ordered W0.5Mo0.5Se2, isolated sheet, biaxial strain ε_∥ = +1.2% by GFN1-xTB (tight binding) => strain energy per atom 3.062 meV per atom, avg. in-plane σ_2D (tension > 0) 1.248 N/m